Simulation summary

r2SCAN meta-GGA gives ThNp3O8 (Pm-3m) a crystal density of 10.84 g cm⁻³, a ΔE vs. competing phases of 12 meV atom⁻¹ and a cohesive energy of 7.28 eV/atom. DFT-LDA predicts that Rh3Pd2Be3 (P4/mmm) has a crystal density of 10.18 g cm⁻³ and a density of states at the Fermi level of 0.71 per eV per atom. r2SCAN+rVV10 gives the (01-12) facet of Tl2O (thallium(I) oxide) (P-3m1) a surface energy of 0.3 J/m². r2SCAN meta-GGA predicts that zinc-blende beryllium oxide has a crystal density of 3.02 g cm⁻³, a ΔE vs. competing phases of 7 meV atom⁻¹ and a cohesive energy of 6.27 eV/atom. When BeO (P63mc) is measured, the cohesive energy is 1183.1 kJ/mol, or 6.131 eV per atom (298 K, standard enthalpy of atomisation). When BeO (bromellite, P63mc) is measured, the density is 3.02 g/cm³. r2SCAN meta-GGA predicts that MnNi2Sn2 (P-3m1) has a volume of 17 A^3/atom. r2SCAN+rVV10 gives Mo2SeS3 (P63/mmc) a ΔEf of -0.9 eV/atom. r2SCAN+rVV10 predicts that Sc2Te3 (scandium(III) telluride) (P2/m) has a crystal density of 5.25 g cm⁻³, a ΔE vs. competing phases of 28 meV atom⁻¹ and a cohesive energy of 4.60 eV/atom. In the lab, Sc2Te3 (phase not stated) shows a density of 5.29 g/cm³ and a cohesive energy of 4.38 eV per atom (heats of formation). r2SCAN meta-GGA predicts that the (213) facet of Ag3AsO4 (silver arsenate) (I-42m) has a surface energy of 0.4 J/m².